Simulation summary

compound	case	functional	remark	isotropic part of the ¹¹⁵In hyperfine tensor [MHz]	¹¹⁵In HFCC (smallest-magnitude principal component) [MHz]	¹¹⁵In hyperfine coupling tensor principal component (intermediate in magnitude) [MHz]	A_max(¹¹⁵In) (hyperfine principal value of largest magnitude) [MHz]
amorphous mixed oxide of indium, gallium and zinc in the atomic proportions 2:1:1	In atom (neighbours O at 2.01, 2.07, 2.12, 2.25 and 2.29 Å; nearest metal Zn at 3.10 Å; 1.98 Å from the defect) at an O vacancy (charge +1; the missing O was bonded to 3 In and 1 Ga; nearest metals In at 1.9 Å, In at 2.0 Å, Ga at 2.4 Å, In at 2.8 Å and Zn at 3.3 Å)	DFT (r2SCAN)	not checked against measurements; a learned potential made the glass; it may ionize in a larger cell; this method's Ga and In couplings were 30 to 70% too small in two measured radicals; the isotropic part lacks core polarization; this form is never the stable one in HSE06	267	248	251	303
amorphous In-Ga-Zn oxide (In:Ga:Zn = 2:1:2)	In atom (neighbours O at 1.99, 2.02, 2.10 and 2.10 Å; nearest metal Zn at 3.17 Å; 3.18 Å from the defect) at interstitial H (charge 0; as H on metal; nearest metals Zn at 1.7 Å, Zn at 2.8 Å, Ga at 2.9 Å, In at 3.2 Å and In at 3.3 Å)	HSE06 on r2SCAN geometries	a learned potential made the glass; the structure isn't a minimum in HSE06; this method's Ga and In couplings were 30 to 70% too small in two measured radicals; the isotropic part lacks core polarization; this form is never the stable one in HSE06	-20.4	-19.7	-20.2	-21.2
amorphous mixed oxide of indium, gallium and zinc in the atomic proportions 1:2:1	In atom (neighbours O at 2.05, 2.09, 2.13, 2.19, 2.23 and 2.59 Å; nearest metal Ga at 2.79 Å; 4.06 Å from the defect) at interstitial H (charge 0; as H on metal; nearest metals Zn at 1.7 Å, Ga at 2.3 Å, Ga at 2.6 Å, Ga at 2.9 Å and Ga at 3.0 Å)	DFT (r2SCAN)	a learned potential made the glass; this method's Ga and In couplings were 30 to 70% too small in two measured radicals; the isotropic part lacks core polarization; this form is never the stable one in HSE06	-20.5	-17.6	-21.6	-22.4
amorphous InGaZnO4 of low density (4.75 g/cm³)	In atom (neighbours O at 2.09, 2.09, 2.10 and 2.24 Å; nearest metal Ga at 3.09 Å; 1.73 Å from the defect) at an O vacancy (charge +1; the missing O was bonded to 1 In and 2 Ga; nearest metals In at 1.7 Å, Ga at 1.8 Å, Ga at 2.3 Å, Ga at 3.2 Å and Ga at 3.6 Å)	LAK on r2SCAN geometries	not checked against measurements; a learned potential made the glass; the isotropic part lacks core polarization; this form is never the stable one in HSE06	1557	1505	1508	1659